Relaxed structures from a DFT study of Mo(CH3NCH2)(N(CH3)2)3 adsorbed on Mo/Si-terminated tetragonal MoSi2(110)

They can include metastable forms and reference structures, such as a clean host or a free molecule. Learned potentials proposed many of the starting structures, and made any amorphous part.

A slab (C8H23Mo37N4Si72), relaxed in rev-vdW-DF2 with the first 54 atoms held:
144
Lattice="13.6297 0 0 -6.8034 11.8102 0 0 0 25" pbc="T T F"
Si 3.422 0.648 6
Si 7.966 0.648 6
Si 12.509 0.648 6
Mo 1.138 1.968 6
Mo 5.681 1.968 6
Mo 10.224 1.968 6
Si -1.147 3.289 6
Si 3.396 3.289 6
Si 7.94 3.289 6
Si 1.154 4.585 6
Si 5.698 4.585 6
Si 10.241 4.585 6
Mo -1.13 5.905 6
Mo 3.413 5.905 6
Mo 7.956 5.905 6
Si -3.415 7.226 6
Si 1.129 7.226 6
Si 5.672 7.226 6
Si -1.113 8.521 6
Si 3.43 8.521 6
Si 7.973 8.521 6
Mo -3.398 9.842 6
Mo 1.145 9.842 6
Mo 5.689 9.842 6
Si -5.683 11.162 6
Si -1.139 11.162 6
Si 3.404 11.162 6
Mo 0 0 8.274
Mo 4.543 0 8.274
Mo 9.086 0 8.274
Si 2.259 1.321 8.274
Si 6.802 1.321 8.274
Si 11.345 1.321 8.274
Si 0.017 2.616 8.274
Si 4.56 2.616 8.274
Si 9.103 2.616 8.274
Mo -2.268 3.937 8.274
Mo 2.275 3.937 8.274
Mo 6.819 3.937 8.274
Si -0.009 5.257 8.274
Si 4.534 5.257 8.274
Si 9.077 5.257 8.274
Si -2.251 6.553 8.274
Si 2.292 6.553 8.274
Si 6.835 6.553 8.274
Mo -4.536 7.873 8.274
Mo 0.008 7.873 8.274
Mo 4.551 7.873 8.274
Si -2.277 9.194 8.274
Si 2.266 9.194 8.274
Si 6.809 9.194 8.274
Si -4.519 10.49 8.274
Si 0.024 10.49 8.274
Si 4.568 10.49 8.274
Mo 5.681 1.964 10.517
Mo 10.227 1.978 10.519
Mo -1.136 5.897 10.523
Mo 3.408 5.893 10.522
Mo 7.955 5.906 10.506
Mo -3.394 9.846 10.524
Mo 1.145 9.842 10.511
Mo 5.695 9.852 10.519
Si 3.425 0.647 10.553
Si 7.966 0.648 10.567
Si 12.511 0.641 10.587
Mo 1.141 1.967 10.578
Si -1.153 3.292 10.563
Si 3.394 3.295 10.583
Si 7.941 3.289 10.567
Si 1.162 4.586 10.59
Si 5.7 4.592 10.565
Si 10.224 4.595 10.555
Si -3.414 7.226 10.57
Si 1.134 7.228 10.564
Si 5.672 7.226 10.56
Si -1.114 8.521 10.569
Si 3.429 8.521 10.558
Si 7.969 8.517 10.566
Si -5.687 11.158 10.591
Si -1.129 11.156 10.56
Si 3.404 11.157 10.562
Mo 4.536 0.009 12.713
Mo 6.824 3.942 12.709
Mo 0.012 7.872 12.707
Mo 4.55 7.874 12.701
Mo 9.092 7.865 12.711
Mo 2.286 11.808 12.705
Si 2.288 1.279 12.84
Si 6.801 1.333 12.827
Si 11.288 1.315 12.785
Si -0.028 2.644 12.813
Si 4.615 2.641 12.767
Si 9.117 2.606 12.834
Mo -2.234 3.915 12.773
Si -0.032 5.309 12.796
Si 4.519 5.295 12.821
Si 9.078 5.257 12.821
Si -2.235 6.548 12.837
Si 6.863 6.539 12.824
Si 2.331 6.55 12.815
Si -2.288 9.196 12.837
Si 2.242 9.206 12.818
Si 6.771 9.193 12.812
Si -4.497 10.438 12.806
Si 0.043 10.481 12.833
Si 4.583 10.453 12.81
Mo 13.618 0.008 12.877
Mo 2.278 3.929 12.882
H 4.39 0.86 14.596
Mo 1.1 1.973 14.956
C -1.778 3.633 14.976
N 13.559 0.016 15.101
N 2.275 3.916 15.102
H 4.196 3.012 15.342
H 11.661 0.959 15.357
N -0.547 2.966 15.439
H 10.99 3.102 15.433
H -1.797 4.643 15.434
H 0.575 5.177 15.383
H -5.184 10.556 15.395
C 3.967 0.41 15.537
H 6.858 9.749 15.537
H -2.854 11.114 15.5
H 2.158 5.979 15.599
H 4.853 10.997 15.574
C 12.239 0.112 15.747
H 4.141 4.76 15.67
N 2.669 0.988 15.831
C 3.582 3.81 15.773
C 1.594 5.041 15.768
C 7.416 10.681 15.752
H 4.724 0.7 16.295
H 12.35 0.229 16.843
C -0.487 3.002 16.903
H 3.452 3.613 16.855
H 1.546 4.878 16.862
H -6.2 10.806 16.851
C 2.46 0.842 17.274
H 0.49 2.646 17.286
H -0.596 4.038 17.266
H -1.283 2.388 17.361
H 1.414 1.017 17.562
H -4.1 11.626 17.608
H 3.101 1.538 17.852

A slab (C8H23Mo37N4Si72), relaxed in rev-vdW-DF2 with the first 54 atoms held:
144
Lattice="13.6297 0 0 -6.8034 11.8102 0 0 0 25" pbc="T T F"
Si 3.422 0.648 6
Si 7.966 0.648 6
Si 12.509 0.648 6
Mo 1.138 1.968 6
Mo 5.681 1.968 6
Mo 10.224 1.968 6
Si -1.147 3.289 6
Si 3.396 3.289 6
Si 7.94 3.289 6
Si 1.154 4.585 6
Si 5.698 4.585 6
Si 10.241 4.585 6
Mo -1.13 5.905 6
Mo 3.413 5.905 6
Mo 7.956 5.905 6
Si -3.415 7.226 6
Si 1.129 7.226 6
Si 5.672 7.226 6
Si -1.113 8.521 6
Si 3.43 8.521 6
Si 7.973 8.521 6
Mo -3.398 9.842 6
Mo 1.145 9.842 6
Mo 5.689 9.842 6
Si -5.683 11.162 6
Si -1.139 11.162 6
Si 3.404 11.162 6
Mo 0 0 8.274
Mo 4.543 0 8.274
Mo 9.086 0 8.274
Si 2.259 1.321 8.274
Si 6.802 1.321 8.274
Si 11.345 1.321 8.274
Si 0.017 2.616 8.274
Si 4.56 2.616 8.274
Si 9.103 2.616 8.274
Mo -2.268 3.937 8.274
Mo 2.275 3.937 8.274
Mo 6.819 3.937 8.274
Si -0.009 5.257 8.274
Si 4.534 5.257 8.274
Si 9.077 5.257 8.274
Si -2.251 6.553 8.274
Si 2.292 6.553 8.274
Si 6.835 6.553 8.274
Mo -4.536 7.873 8.274
Mo 0.008 7.873 8.274
Mo 4.551 7.873 8.274
Si -2.277 9.194 8.274
Si 2.266 9.194 8.274
Si 6.809 9.194 8.274
Si -4.519 10.49 8.274
Si 0.024 10.49 8.274
Si 4.568 10.49 8.274
Si 7.975 0.641 10.535
Mo 1.137 1.975 10.513
Mo 10.229 1.971 10.505
Si 3.392 3.288 10.546
Mo -1.128 5.907 10.51
Mo 3.416 5.896 10.514
Mo 7.95 5.888 10.527
Mo -3.392 9.848 10.523
Mo 1.153 9.847 10.532
Mo 5.69 9.837 10.51
Si 3.423 0.633 10.582
Si 12.506 0.648 10.562
Mo 5.67 1.973 10.562
Si -1.143 3.29 10.566
Si 7.937 3.292 10.589
Si 1.141 4.595 10.56
Si 5.7 4.583 10.585
Si 10.243 4.591 10.563
Si -3.409 7.228 10.56
Si 1.127 7.227 10.573
Si 5.68 7.222 10.565
Si -1.104 8.534 10.583
Si 3.433 8.518 10.559
Si 7.974 8.517 10.565
Si -5.684 11.154 10.563
Si -1.132 11.158 10.613
Si 3.419 11.155 10.563
Mo 9.103 0.041 12.709
Si 6.817 1.288 12.74
Mo -2.263 3.949 12.704
Mo 2.277 3.934 12.702
Mo 0.013 7.89 12.727
Mo 4.552 7.857 12.708
Mo 9.098 7.862 12.707
Mo 6.818 11.804 12.7
Si 2.192 1.311 12.765
Si 11.335 1.329 12.822
Si 0.024 2.602 12.829
Si 4.492 2.636 12.838
Si 9.165 2.607 12.782
Si -0.033 5.285 12.839
Si 4.514 5.291 12.796
Si 9.062 5.273 12.816
Si 2.313 6.536 12.825
Si 6.883 6.536 12.827
Si -2.22 6.55 12.813
Si 2.276 9.139 12.798
Si -2.307 9.196 12.826
Si 6.772 9.204 12.828
Si -4.513 10.444 12.806
Si 4.581 10.472 12.845
Mo 4.514 -0.001 12.872
Mo 6.82 3.885 12.882
Si 0.08 10.49 13.087
H 2.146 11.495 14.63
H 2.393 3.359 14.717
C 0.987 11.251 14.716
Mo 5.654 1.883 14.927
N 4.319 0.045 15.099
N 6.948 3.745 15.103
H 2.489 1.153 15.224
H 8.774 2.66 15.306
N 7.158 0.582 15.356
H 5.354 5.123 15.444
H 1.096 10.4 15.419
H 8.92 4.427 15.534
H 3.166 4.8 15.548
H -1.013 10.35 15.505
H -4.477 11.207 15.461
C 2.969 3.715 15.62
C 2.977 0.272 15.658
C 8.272 3.548 15.716
H 6.992 5.79 15.672
N 4.16 2.916 15.801
C 6.359 4.894 15.817
H -2.692 9.865 15.799
C -1.976 10.706 15.873
H 2.248 3.558 16.445
H 3.024 0.399 16.756
C 7.593 0.639 16.754
H 8.696 0.719 16.817
H 8.183 3.429 16.813
H 6.308 4.7 16.905
H -1.881 10.968 16.946
C 4.42 2.694 17.217
H 7.181 1.516 17.275
H 0.485 11.54 17.308
H 5.275 2.003 17.361
H 3.557 2.222 17.725
H 4.668 3.628 17.756
